Simulation summary

formula; symmetry; method; V/N [Å^3/atom]
YMnFeO4; C2/m; DFT (r2SCAN); 12.6
LiB26N26; R-3; r2SCAN+D4; 8.8
Li4Ba6Sr6Ag2Sc6Hf3O24Te6; F222; DFT (r2SCAN); 17.3
YPtAs; P63/mmc; DFT (r2SCAN); 20.2